Calculated properties

PCl₄⁺ + Cl + 2e⁻ channel in electron ionization of gaseous PCl₅ by ωB97M-V//ωB97X-D3(BJ) (remark: not checked against measurements) => thermochemical threshold energy at 0 K 9.22 eV
reaction Co(O)H(g) + e⁻ → CoO(g) + H⁻(g) by B2GP-PLYP-D3(BJ)//ωB97X-D3(BJ) (remark: not checked against measurements; the double hybrid and the other functionals disagree; spin-contaminated) => thermochemical threshold energy at 0 K 2.61 eV
dissociative attachment process e + NiCl(NH₂) → Cl + Ni(NH₂)⁻ in the gas phase by B2GP-PLYP-D3(BJ)//ωB97X-D3(BJ) (remark: not checked against measurements; a ground state's spin is unsure) => thermochemical threshold energy at 0 K 3.61 eV
the gas-phase dissociative electron attachment e⁻ + Rh(thd)(CO) → Rh(CO)⁻ + thd, thd: 2,2,6,6-tetramethyl-3,5-heptanedionato by B2GP-PLYP-D3(BJ)//ωB97X-D3(BJ) (remark: not checked against measurements) => thermochemical threshold energy at 0 K 2.03 eV
dissociative electron ionisation of an isolated AlH₃(C₂H₄) molecule into AlH₃⁺, neutral C₂H₄ and 2 outgoing electrons by ωB97M-V//ωB97X-D3(BJ) (remark: not checked against measurements) => thermochemical threshold energy at 0 K 10.81 eV
NCO⁻ + MoF₅ fragmentation channel in DEA to gaseous MoF₅(NCO) by B2GP-PLYP-D3(BJ)//ωB97X-D3(BJ) (remark: not checked against measurements) => thermochemical threshold energy at 0 K -0.87 eV
gas-phase dissociative electron attachment e⁻ + CuCp(PMe3) → Cu(PMe3)⁻ (as loosely held pieces) + Cp by B2GP-PLYP-D3(BJ)//ωB97X-D3(BJ) (remark: not checked against measurements) => thermochemical threshold energy at 0 K 3.46 eV
ion-pair process e⁻ + ZnCl(OSiH₃)(g) → ZnCl⁻(g) + SiH₃O⁺(g, rearranged) + e⁻ by PBE0-D3(BJ)//ωB97X-D3(BJ) (remark: not checked against measurements) => thermochemical threshold energy at 0 K 8.40 eV
gas-phase ion-pair formation e⁻ + ZnMe(CH2SiMe3) → Zn(CH2SiMe3)⁺ + CH3⁻ + e⁻ by r2SCAN-D4//ωB97X-D3(BJ) (remark: not checked against measurements) => thermochemical threshold energy at 0 K 10.00 eV
gas-phase dissociative electron attachment e⁻ + TiEtCl2 → TiEtCl + Cl⁻ by CCSD(T)//ωB97X-D3(BJ) (remark: not checked against measurements) => thermochemical threshold energy at 0 K 1.43 eV
gas-phase ion-pair formation e⁻ + Mo(cod)(CO)3 → Mo(CO)3⁻ + cod⁺ + e⁻, cod: 1,5-cyclooctadiene by PBE0-D3(BJ)//ωB97X-D3(BJ) (remark: not checked against measurements) => thermochemical threshold energy at 0 K 9.41 eV
the gas-phase dissociative ionization e⁻ + SiMe2Cl → SiMe2⁺ + Cl + 2 e⁻ by B2GP-PLYP-D3(BJ)//ωB97X-D3(BJ) (remark: not checked against measurements) => thermochemical threshold energy at 0 K 11.45 eV
dissociative attachment process e + CoFCl₂ → F + CoCl₂⁻ in the gas phase by CCSD(T)//ωB97X-D3(BJ) (remark: not checked against measurements) => thermochemical threshold energy at 0 K 0.41 eV
gas-phase ion-pair formation e⁻ + 1,3-C4F6 → CF2CFCFCF⁺ (rearranged) + F⁻ + e⁻, parent molecule: hexafluoro-1,3-butadiene by PBE0-D3(BJ)//ωB97X-D3(BJ) (remark: not checked against measurements) => thermochemical threshold energy at 0 K 9.18 eV
gas-phase dissociative ionization e⁻ + n-C3F7OCH3 → CH3OCF2CFCF3⁺ (rearranged) + F + 2 e⁻, parent molecule: heptafluoropropyl methyl ether by B2GP-PLYP-D3(BJ)//ωB97X-D3(BJ) (remark: this method's mean absolute error is over its lab check's limit) => thermochemical threshold energy at 0 K 12.47 eV
gas-phase dissociative ionization e⁻ + GeH2MeCl → GeH2Me⁺ + Cl + 2 e⁻ by B2GP-PLYP-D3(BJ)//ωB97X-D3(BJ) (remark: not checked against measurements) => thermochemical threshold energy at 0 K 11.47 eV
polar dissociation of an isolated HfI₂ molecule to HfI⁺ and I⁻ by electron impact by r2SCAN-D4//ωB97X-D3(BJ) (remark: not checked against measurements) => thermochemical threshold energy at 0 K 7.60 eV
gas-phase dissociative ionization e⁻ + MeCH=NH → CH2CHNH + H⁺ + 2 e⁻, parent molecule: ethanimine by PBE0-D3(BJ)//ωB97X-D3(BJ) => thermochemical threshold energy at 0 K 17.37 eV
the gas-phase dissociative ionization e⁻ + TiOI2 → TiOI + I⁺ + 2 e⁻ by PBE0-D3(BJ)//ωB97X-D3(BJ) (remark: not checked against measurements; includes a large, rough spin-orbit shift) => thermochemical threshold energy at 0 K 13.35 eV
gas-phase ion-pair formation e⁻ + SiH2(thf) → SiH(thf)⁺ + H⁻ + e⁻, thf: tetrahydrofuran by PBE0-D3(BJ)//ωB97X-D3(BJ) (remark: not checked against measurements) => thermochemical threshold energy at 0 K 8.34 eV
gas-phase ion-pair formation e⁻ + BMe(NMe2) → BMe⁺ + NMe2⁻ + e⁻ by PBE0-D3(BJ)//ωB97X-D3(BJ) (remark: not checked against measurements) => thermochemical threshold energy at 0 K 12.46 eV
dissociative electron ionisation of an isolated ScCl₃(CO) molecule into ScCl₃⁺, neutral CO and 2 outgoing electrons by CCSD(T)//ωB97X-D3(BJ) (remark: not checked against measurements) => thermochemical threshold energy at 0 K 11.79 eV
ionizing collision of an electron with a free SOI₂ molecule producing SI₂ + O⁺ + 2e by B2GP-PLYP-D3(BJ)//ωB97X-D3(BJ) (remark: not checked against measurements) => thermochemical threshold energy at 0 K 17.48 eV
dissociative ionization channel e⁻ + GaH₃(PH₃)(g) → GaH₃⁺(g, loosely bound fragments) + PH₃(g) + 2 e⁻ by B2GP-PLYP-D3(BJ)//ωB97X-D3(BJ) (remark: not checked against measurements) => thermochemical threshold energy at 0 K 10.65 eV